crystal & system & method & remark & result \\
\hline
gaseous GeF4(OMe2) & name: (dimethyl ether)tetrafluorogermanium & r2SCAN-D4//ωB97X-D3(BJ) & not checked against measurements & vertical ionization potential 11.27 eV; adiabatic ionization energy (cation is a weakly bound complex of fragments) 9.78 eV; AEA (anion consists of loosely bound fragments) 1.34 eV; anion VDE (anion is a weakly bound complex of fragments) 3.79 eV \\
gaseous Mo(CNMe) & name: (methyl isocyanide)molybdenum & ωB97M-V//ωB97X-D3(BJ) & a ground state's spin is unsure & vertical ionization potential 6.29 eV \\
gaseous Y(iPr-fmd) & name: (N,N'-diisopropylformamidinato)yttrium & r2SCAN-D4//ωB97X-D3(BJ) & not checked against measurements & vertical ionization potential 4.70 eV; IE_ad 4.58 eV \\
gaseous TaMeCl3 & name: trichloro(methyl)tantalum & ωB97M-V//ωB97X-D3(BJ) & not checked against measurements & vertical ionization potential 7.38 eV; IE_ad 6.89 eV; vertical first electron affinity 1.17 eV \\
gaseous CF2=C=CF2 & name: tetrafluoroallene & ωB97M-V//ωB97X-D3(BJ) & - & vertical ionization potential 10.92 eV; IE_ad 10.08 eV; electron affinity (adiabatic) 0.57 eV \\
gaseous TiH2F & name: fluorodihydridotitanium & CCSD(T)//ωB97X-D3(BJ) & not checked against measurements & vertical ionization potential 9.10 eV; adiabatic IP (cation undergoes rearrangement) 7.69 eV; vertical first electron affinity 0.85 eV; electron affinity (adiabatic) 1.08 eV; vertical detachment energy (VDE) of the anion 1.40 eV \\
gaseous W(CO)2(NH3) & name: amminedicarbonyltungsten & r2SCAN-D4//ωB97X-D3(BJ) & not checked against measurements & vertical ionization potential 6.72 eV; IE_ad 6.55 eV; vertical first electron affinity 0.90 eV; electron affinity (adiabatic) 0.90 eV; vertical detachment energy (VDE) of the anion 1.20 eV \\
gaseous BEtCl2 & name: dichloro(ethyl)borane & B2GP-PLYP-D3(BJ)//ωB97X-D3(BJ) & - & vertical ionization potential 11.30 eV; IE_ad 10.29 eV \\
gaseous SnH3Et & name: ethyltrihydridotin & CCSD(T)//ωB97X-D3(BJ) & not checked against measurements & vertical ionization potential 10.05 eV; adiabatic ionization energy (cation is a weakly bound complex of fragments) 8.61 eV \\
gaseous MeCpH & name: 1-methylcyclopentadiene & CCSD(T)//ωB97X-D3(BJ) & - & vertical ionization potential 8.35 eV; IE_ad 8.12 eV \\
gaseous GeOI2 & name: diiodooxogermanium & CCSD(T)//ωB97X-D3(BJ) & - & vertical ionization potential 10.02 eV \\
gaseous HfF4(thf) & name: tetrafluoro(tetrahydrofuran)hafnium & r2SCAN-D4//ωB97X-D3(BJ) & not checked against measurements & vertical ionization potential 10.66 eV; adiabatic ionization energy (cation is a weakly bound complex of fragments) 9.68 eV \\
gaseous In(C5Me5)Me & name: methyl(pentamethylcyclopentadienyl)indium & PBE0-D3(BJ)//ωB97X-D3(BJ) & not checked against measurements & vertical ionization potential 5.93 eV; IE_ad 5.39 eV; vertical first electron affinity 0.84 eV \\
gaseous EtCOMe & name: 2-butanone & PBE0-D3(BJ)//ωB97X-D3(BJ) & - & vertical ionization potential 9.39 eV; IE_ad 9.22 eV \\
gaseous AlF3 & name: aluminium trifluoride & PBE0-D3(BJ)//ωB97X-D3(BJ) & - & vertical ionization potential 14.37 eV; IE_ad 13.97 eV \\
gaseous PCl2(NCO) & name: dichloro(isocyanato)phosphine & PBE0-D3(BJ)//ωB97X-D3(BJ) & not checked against measurements & vertical ionization potential 10.02 eV; IE_ad 9.35 eV; electron affinity (adiabatic) 1.50 eV; vertical detachment energy (VDE) of the anion 3.68 eV \\
gaseous TiFCl & name: chlorofluorotitanium & r2SCAN-D4//ωB97X-D3(BJ) & - & vertical ionization potential 8.12 eV \\
gaseous RuO2 & name: ruthenium dioxide & r2SCAN-D4//ωB97X-D3(BJ) & - & vertical ionization potential 9.78 eV \\
gaseous SiH2(OSiH3) & name: dihydrido(siloxo)silicon & CCSD(T)//ωB97X-D3(BJ) & not checked against measurements & vertical ionization potential 8.25 eV; IE_ad 7.04 eV; vertical first electron affinity 0.73 eV; electron affinity (adiabatic) 1.48 eV; vertical detachment energy (VDE) of the anion 2.28 eV \\
gaseous Ni(CO)3 & name: tricarbonylnickel & CCSD(T)//ωB97X-D3(BJ) & not checked against measurements; a large triples correction & vertical ionization potential 8.73 eV \\
gaseous VO2 & name: vanadium dioxide & CCSD(T)//ωB97X-D3(BJ) & not checked against measurements; a large triples correction & vertical ionization potential 8.45 eV \\
gaseous CH3 & name: methyl radical & PBE0-D3(BJ)//ωB97X-D3(BJ) & not checked against measurements & vertical ionization potential 9.96 eV; vertical detachment energy (VDE) of the anion 0.26 eV \\
gaseous BHBr2 & name: dibromoborane & ωB97M-V//ωB97X-D3(BJ) & - & vertical ionization potential 10.83 eV; IE_ad 10.51 eV \\
gaseous SiH2BrI & name: bromoiodosilane & CCSD(T)//ωB97X-D3(BJ) & - & vertical ionization potential 9.92 eV; IE_ad 9.72 eV \\